Within HSE06 hybrid DFT, a carbon–tin defect pair (C_O–Sn_In) in bixbyite diindium trioxide is found to have a binding energy (positive if they attract) (C_O(+2) + Sn_In(+1) + e⁻ → C_O–Sn_In(+2)) of -0.22 eV and a binding energy (positive if they attract) (C_O(+2) + Sn_In(+1) + 3 e⁻ → C_O–Sn_In(0)) of 0.34 eV.
The (110) surface of AgBS2 [I-42d] (ending in S over AgB, from the bulk band edges) was studied in HSE06 hybrid DFT, where its ionization potential equals 6.14 eV.
Within r2SCAN meta-GGA, a tin–hydrogen defect pair (Sn_In–Hᵢ) in ZB indium monophosphide is found to have a binding energy (positive if they attract) (Sn_In(+1) + H_i(+1) → Sn_In–H_i(+2)) of -0.29 eV and a binding energy (positive if they attract) (Sn_In(+1) + H_i(-1) → Sn_In–H_i(0)) of 0.80 eV.
Within r2SCAN meta-GGA, the (1 0 0) surface plane of Fe₃NW₃ [Fd-3m, cubic] (Fe₂N (out of Fe₂N₂) termination above 2 Fe) is found to have a work function of 4.31 eV.